Calculated properties

We ran r2SCAN on an O atom (bonded to 1 Ga and 2 Zn; 2.64 Å from the defect) at interstitial H (charge -1; as a hydroxyl; nearest metals Zn at 2.3 Å, Zn at 2.5 Å, Zn at 2.8 Å, Zn at 3.0 Å and Zn at 3.4 Å) in a-GaZnO (Ga:Zn = 1:5) (remark: not checked against measurements; a learned potential made the glass; metals trap two of the electrons, and in HSE06 such forms are almost never as stable as charge +1; includes a lasting rearrangement of the glass; without the cell's charged background, about 0.2 eV higher per unit of positive charge; with the core hole its sign may differ) and found that its initial-state O 1s core-level shift (CLS) from the mean O binding energy in the defect-free film is -0.42 eV and its O 1s BE shift (initial state only, same atom, defective minus pristine) is -0.20 eV. When a Cl atom (bonded to 3 Co of the surface) of reacted WOCl4 (split into Cl3OW (on Co) and Cl (on Co)) on adsorbate-free Co (0001) facet (coverage 1.19 per nm²) is calculated with RPBE ΔSCF on r²SCAN+rVV10 geometries (remark: not checked against measurements; other products may be lower), the BE(Cl 2p3/2) + Φ(adsorbate-free surface) − BE(Cl 2p3/2, Cl bonded to W in WOCl4 gas) is -2.47 eV. When a Ga atom (bonded to 4 O; 3.02 Å from the defect) at an O vacancy (charge +2; the missing O was bonded to 3 Ga; nearest metals Ga at 2.1 Å, Ga at 2.2 Å, Ga at 3.0 Å, Ga at 3.1 Å and Ga at 3.3 Å) in Ga2O3 in the amorphous state is calculated with LAK on r²SCAN geometries (remark: such values missed their lab check; a learned potential made the glass), the ⁷¹Ga QCC (C_Q) is -18.7 MHz. When the band of the rock of CH3 bonded to N (mixed with the umbrella of CH3 bonded to Si; the higher in wavenumber of 2 such; one mode per cell) at the reacting site after the step SiMe3(NMe2) → SiMe3* + NMe2* on pristine GaAs(110) (1.4 nm² cell) is calculated with rev-vdW-DF2 (remark: not checked against measurements; the product may have lower forms), the IR intensity per cell with the field normal to the surface is 2.1 km/mol. We ran r²SCAN molecular dynamics on the recoil ejection of AlO from the surface of initially bare Al(111), then modified (added O: 3.6 per nm²) (kick along the outward normal to the group AlO as a whole with ligands that it shared with its neighbours, which has 6 Al-Al, 1 Al-O and 2 O-Al bonds to the surface and whose Al lies 0.61 Å below the highest atom, 0.83 nm² cell at 0 K, one trajectory after a recoil of 12.33 eV) and found that its AlO displacement along the outward normal at t = 175.65 fs is 6.51 angstrom. We ran HISS on the arsenic-carbon pair (As_{Si}–C_{O}) in alpha-quartz SiO2 (P3221, No. 154) (net spin 0 μB at charge -1 and 1 μB at charge -2, in a metastable form at charge -1) (remark: it has rearranged away from the named sites; one charge is never the lowest (negative U); the pair isn't bound at some charges; from an extrapolated curve; such values missed their lab check) and found that its relaxation energy in charge state -2, from the equilibrium geometry of charge state -1 is 3.08 eV and its Huang-Rhys parameter for charge state -2, from the relaxed geometry of charge state -1 is 94. When Pt on Si's site next to S on Si's site in diamond cubic Si (Fd-3m) (net spin 0 μB at charge +2 and 1 μB at charge +1) is calculated with HSE06 (remark: from an extrapolated curve; such barriers missed their lab check, and real ones can be far lower), the electron capture barrier Eb (classical, CCD, initial charge state q = +2) is 1.17 eV. We ran r²SCAN+rVV10 on the band of the torsion of NH2 bonded to Al (mixed with the wag of NH2 bonded to Al; rock of NH2 bonded to Al; one mode per cell) at the reacting site before the step N-H* + HfCl4 → N-HfCl3* + HCl on AlN(10-10) fully covered with Al–NH2 and N–H groups (one adsorbate per top-layer Al or N) (0.9 nm² cell) (remark: not checked against measurements; less sure, as it couples to atoms that were held) and found that its IR intensity per cell with the field normal to the surface is 15 km/mol. We ran LAK on r²SCAN geometries on an O atom (bonded to 2 Ga and 1 Zn; 3.12 Å from the defect) at an O vacancy holding two H (charge 0; as two H on metals; the missing O was bonded to 1 In, 2 Ga and 1 Zn; nearest metals Ga at 2.0 Å, Ga at 2.2 Å, In at 2.3 Å, Zn at 2.8 Å and Ga at 3.4 Å) in amorphous In-Ga-Zn oxide (In:Ga:Zn = 2:3:1) (remark: such values missed their lab check; a learned potential made the glass) and found that its C_Q(¹⁷O) is 5.27 MHz. We ran r2SCAN on an O vacancy in the interfacial region between Al2O3 and the In-terminated InP(001) substrate (0.1 Å into the amorphous Al2O3 from interface 1, the upper cation-terminated (001) face of InP against Al2O3, at a site bonded to 1 Al + 2 In) (remark: one site in one model; includes a wider rearrangement of the stack; not converged with the cell's size; a lower structure may be missing; the same calculation in HSE06 missed its lab check) and found that its defect effective U parameter centered on charge state +1 is -0.20 eV. We ran PBEsol on r²SCAN geometries on magnesium diffusing by the vacancy mechanism in VN (P-6m2, No. 187) (on V's site, paired with a vacancy of V, rich limits set by the pure elements or spontaneous vacancies, ignoring other compounds) (remark: the same calculation in r2SCAN missed its lab check; a structure wasn't relaxed in its final electronic state; diffusion in real samples may be far faster) and found that its activation energy of diffusion with equilibrium vacancies, V-rich is 6.90 eV and its activation energy of diffusion with equilibrium vacancies, N-rich is 4.14 eV. We ran HSE06 on a titanium dopant on a zinc site (Ti_{Zn}) in ordered ZnSe0.25S0.75 (P-43m, No. 215) (an ordered alloy) (remark: this method missed its lab check on levels) and found that its zero-phonon energy for hole capture at a centre of charge 0 is 1.73 eV, its relaxation energy E_rel (hole capture, initial charge 0) is 0.33 eV, its average phonon energy ⟨ħω⟩ for hole trapping at a defect of charge 0 is 34 meV, its lower limit on the Huang–Rhys factor for hole capture by a center of charge 0 is 9.5, its classical barrier height Eb for nonradiative h⁺ capture at q = 0 is 1.51 eV and its luminescence band maximum for radiative capture of a hole by the defect with charge 0 is 1.40 eV. When a C atom (bonded to N and 3 C) of intact adsorbed Ta(NtBu)(NEt2)3 on adsorbate-free Ir (111) facet (coverage 0.63 per nm²) is calculated with RPBE ΔSCF on r²SCAN+rVV10 geometries (remark: not checked against measurements), the core-level C 1s binding-energy shift (relative to C bonded to N and 3 C in gaseous Ta(NtBu)(NEt2)3, after adding the adsorbate-free surface's work function) is 0.41 eV. When the band of the Hf-Cl stretch of Cl bonded to Hf (one mode per cell) at the reacting site after the step O-H* + O-HfCl3* → (O)2HfCl2* + HCl (earlier: HfCl4 binds at O-H and loses Cl as HCl; one surface proton had also moved) on HfO2(001) (monoclinic, hydroxylated, 7.6 bridging OH/nm²) (1.1 nm² cell) is calculated with rev-vdW-DF2 (remark: such values missed their lab check in r2SCAN+rVV10; the product may have lower forms; less sure, as it couples to atoms that were held), the harm. freq. is 361 cm⁻¹. When the reaction Ti(Cp)* + H* → Ti* + CpH* on Si/Ti-terminated C54-TiSi2(131) (axes a < b < c) is calculated with RPBE//rev-vdW-DF2 (remark: only an estimate, as no saddle converged), the reaction barrier referenced to the separately adsorbed reactants is 2.57 eV. When an isolated Cr atom on suspended defect-free single-layer 2H-MoS2, strained 6% biaxially in tension (where it lands) is calculated with r²SCAN+rVV10 (remark: this method missed its lab check), the atom-to-midplane distance of the sheet is 2.80 angstrom.